DFT results

| crystal | symmetry | theory | remark | C$_{11}$ [GPa] | C$_{12}$ [GPa] | C$_{13}$ [GPa] | C$_{22}$ [GPa] | C$_{23}$ [GPa] | C$_{33}$ [GPa] |
|---|---|---|---|---|---|---|---|---|---|
| CrSr$_{2}$O$_{5}$ | C2/m | DFT (r2SCAN) | elastically unstable | 81.6 | 45.1 | 15.8 | 82.1 | 10.7 | 53.8 |